Calculated properties

PBEsol predicts that Si: silicon with 2 O added, structure c19fe1 has an energy relative to the initial configuration of 0.44 eV.